First-principles data

According to r2SCAN, LaFeCo2 (R-3m) has a V/N of 18.4 Å³/atom.